NiAs-type VP [P63/mmc], (10-10) surface, 8.0 Å film; MACE-MPA-0 (machine-learned potential); γ_surf: 1.6 J m-2